| Crystal | Space group | Functional | Atomic volume [Å³ per atom] |
|---|---|---|---|
| rhombohedral Ni4Sb3Te5 | #146 | r2SCAN+rVV10 | 21.0 |
| tetragonal Pt5GaSi | #123 | r²SCAN | 15.2 |
| monoclinic ordered CdSiSb0.5As1.5 | #5 | r2SCAN+rVV10 | 25.1 |
| tetragonal HfNi15Ge4 | #123 | r²SCAN | 11.3 |
| orthorhombic TiFeP | #62 | r²SCAN | 12.6 |
| orthorhombic V3AsN | #63 | r2SCANh | 12.3 |
| orthorhombic BaZn2O3 | #36 | HSE | 15.0 |
| Al32SbN31 | P-43m | r²SCAN | 10.8 |